Computed values

Formula & Case & Functional & Remark & Result \\
\hline
dissociation of AlI$_{3}$* into AlI$_{2}$* and I* on the Al-terminated Al$_{3}$Ta(110) surface precovered with 17.2 Al atoms/nm² & supercell area of 1.4 nm² & harmonic transition-state theory on optB88-vdW//rev-vdW-DF2 & the same calculation in rev-vdW-DF2 missed its lab check on clean surfaces' barriers; may be too fast, as any rise to the separated fragments isn't counted & log10 of the forward rate constant in s⁻¹ (200 °C) 11.6; log10 of the forward rate constant in s⁻¹ (300 °C) 11.7; log10 of the forward rate constant in s⁻¹ (400 °C) 11.8; log10 of the reaction probability per collision from the gas (300 °C) 0.0 \\
Ir(acac)3* ⟶ Ir(acac)2* + acac* over Ir(111) at a precoverage of 3.7 NH nm⁻² & 1.61 nm² cell, acac: acetylacetonate & harmonic transition-state theory on r2SCAN+rVV10//rev-vdW-DF2 & the same calculation in rev-vdW-DF2 missed its lab check on clean surfaces' barriers; the layer has a lower arrangement that the search missed; the search may have missed a lower arrangement of the layer; may be too fast, as any rise to the separated fragments isn't counted & log10 of the forward rate constant in s⁻¹ (200 °C) -3.6; log10 of the forward rate constant in s⁻¹ (300 °C) -0.6; log10 of the forward rate constant in s⁻¹ (400 °C) 1.6 \\
reaction Ru(CH3)(Cp)* → Ru(Cp)* + CH3* on Ru(0001) & - & harmonic transition-state theory on r2SCAN+rVV10//rev-vdW-DF2 & the same calculation in rev-vdW-DF2 missed its lab check on barriers; an adsorbate's ring lies on the surface, and has nearly left its metal; the barrier may be far too high, as the top wasn't joined to the reactant; no saddle, as the path falls straight to the products & log10 of the forward rate constant in s⁻¹ (200 °C) 8.1; log10 of the forward rate constant in s⁻¹ (300 °C) 8.8; log10 of the forward rate constant in s⁻¹ (400 °C) 9.3 \\
CH$_{3}$O* → HCHO* + H* on Rh(100) & - & harmonic transition-state theory on rev-vdW-DF2 & this method missed its lab check on barriers & log10 of the forward rate constant in s⁻¹ (200 °C) 8.5; log10 of the forward rate constant in s⁻¹ (300 °C) 9.2; log10 of the forward rate constant in s⁻¹ (400 °C) 9.7; log10 of the backward rate constant in s⁻¹ (300 °C, per site at unit coverages) 5.1 \\